First-principles data

When a (100)-oriented surface of KMnP (P4/nmm, #129) (7.6 Å film) is calculated with GGA-PBE (remark: not the ground state), the surface energy is 0.66 J m-2. We ran PET-OMAD-S (machine-learned potential) on a (001)-oriented surface of CrB-type ScSi (7.3 Å film) and found that its surface energy is 1.56 J m-2. When the (11-20) surface of SrAl2Si2 (P-3m1) (8.4 Å film) is calculated with MACE-MPA-0 (machine-learned potential), the surface energy is 0.87 J m-2. When a (0001)-oriented surface of Pt2Sn3 (P63/mmc, #194) (6.5 Å film) is calculated with DFT-LDA (remark: doubtful: it includes the strain energy of another functional's geometry), the surface energy is 0.96 J m-2. We ran GGA-PBE on a (110)-oriented surface of PdF4 (I41md, #109) (9.3 Å film) and found that its surface energy is 0.84 J m-2. When a (001)-oriented surface of CrB-type CaSi (Cmcm, #63) (11.7 Å film) is calculated with WC (remark: doubtful: it includes the strain energy of another functional's geometry), the surface energy is 0.89 J m-2. We ran r²SCAN on a (010)-oriented surface of TiO2 (Pnma, #62) (9.2 Å film) (remark: doubtful: it includes the strain energy of another functional's geometry) and found that its surface energy is 0.60 J m-2. In experiments on TiO2 (rutile, P42/mnm), the mean surface energy is 2.2 J/m² (anhydrous surface). We ran rSCAN on a (010)-oriented surface of BeCd4Se2Te3 (Cm, #8) (8.7 Å film) (remark: doubtful: it includes the strain energy of another functional's geometry) and found that its surface energy is 0.27 J m-2. We ran PET-OMAD-S (machine-learned potential) on a (311)-oriented surface of body-centered cubic Sr (9.4 Å film) and found that its surface energy is 0.34 J m-2. We ran GGA-PBE on a (11-20)-oriented surface of TlVC2 (R3m, #160) (3.5 Å film) and found that its surface energy is 1.17 J m-2. When the (111) surface of CuAl3 (Pm-3m) (11.4 Å film) is calculated with GGA-PBEsol (remark: doubtful: it includes the strain energy of another functional's geometry), the surface energy is 0.94 J m-2. We ran PET-OMat-S (machine-learned potential) on a (110)-oriented surface of TiNbRu2 (Fm-3m, #225) (8.7 Å film) and found that its surface energy is 2.07 J m-2. We ran GGA-PBEsol on a (11-20)-oriented surface of ordered In0.5Ga0.5As (P3m1, #156) (10.4 Å film) and found that its surface energy is 0.47 J m-2. We ran GGA-PBE on a (110)-oriented surface of half-Heusler LiCdAs (F-43m, #216) (11.2 Å film) and found that its surface energy is 0.47 J m-2. When a (100)-oriented surface of ordered Sn0.5Ge0.5O2 (P-421m, #113) (9.2 Å film) is calculated with GGA-PBEsol, the surface energy is 1.09 J m-2. We ran SevenNet-l3i5 (machine-learned potential) on the (11-20) surface of Cs2PtC2 (P-3m1) (8.4 Å film) and found that its surface energy is 0.14 J m-2. When a (11-20)-oriented surface of LaYO3 (P-3m1, #164) (3.8 Å film) is calculated with r2SCAN+D3(BJ)-ATM, the surface energy is 1.21 J m-2. We ran PET-MAD-S 1.6 (machine-learned potential) on the (100) surface of Zn5SSe4 (I-4m2) (7.9 Å film) and found that its surface energy is 0.45 J m-2. When a (11-20)-oriented surface of ordered Hf0.5Ti0.5Si (R-3m, #166) (3.8 Å film) is calculated with GGA-PBEsol, the surface energy is 2.17 J m-2. We ran PET-OMat-S (machine-learned potential) on a (001)-oriented surface of Hf2TiCN2 (I4/mmm, #139) (6.9 Å film) and found that its surface energy is 0.79 J m-2. When a (11-20)-oriented surface of AlInO3 (R3c, #161) (10.4 Å film) is calculated with PBE+D3(BJ) (remark: doubtful: it includes the strain energy of another functional's geometry), the surface energy is 1.59 J m-2. When a (100)-oriented surface of PtNi3Al4 (Cmmm, #65) (5.8 Å film) is calculated with r²SCAN (remark: doubtful: it includes the strain energy of another functional's geometry), the surface energy is 2.21 J m-2. When a (010)-oriented surface of Nb4CN (P21/m, #11) (9.3 Å film) is calculated with PET-OMAD-S (machine-learned potential), the surface energy is 2.86 J m-2. We ran rigid-ion Morse (force field) on the (11-20) surface of MgZnO2 (R-3m) (8.9 Å film) and found that its surface energy is 1.97 J m-2. When a (001)-oriented surface of tetragonal GeO2 (5.8 Å film) is calculated with PBE+D3(BJ) (remark: doubtful: it includes the strain energy of another functional's geometry), the surface energy is 1.50 J m-2. We ran MACE-MPA-0 (machine-learned potential) on a (11-20)-oriented surface of IrCo2 (P-3m1, #164) (5.3 Å film) and found that its surface energy is 2.42 J m-2. We ran GGA-PBEsol on the (100) surface of LiAgF2 (Pmn21) (4.7 Å film) (remark: doubtful: it includes the strain energy of another functional's geometry) and found that its surface energy is 0.48 J m-2. When a (010)-oriented surface of ordered NiGe0.5Si0.5 (P21/m, #11) (10.1 Å film) is calculated with SevenNet-l3i5 (machine-learned potential), the surface energy is 1.41 J m-2. We ran GGA-PBE on a (001)-oriented surface of Na4IrO4 (I4/m, #87) (9.4 Å film) (remark: doubtful: it includes the strain energy of another functional's geometry) and found that its surface energy is 0.44 J m-2. We ran PBE+D4 on a (11-20)-oriented surface of ordered CdS0.5Se0.5 (R-3m, #166) (7.9 Å film) (remark: doubtful: it includes the strain energy of another functional's geometry) and found that its surface energy is 0.71 J m-2. We ran GGA-PBE on a (010)-oriented surface of PtPdSi2 (Pmc21, #26) (6.1 Å film) and found that its surface energy is 1.83 J m-2. We ran SevenNet-l3i5 (machine-learned potential) on a (0001)-oriented surface of α-Ti2O3 (6.9 Å film) and found that its surface energy is 1.25 J m-2.